Simulation summary

B<sub>2</sub>NP (R3m) by DFT-LDA (remark: doubtful: it includes the strain energy of another functional's geometry) → formation energy per atom -0.45 eV atom⁻¹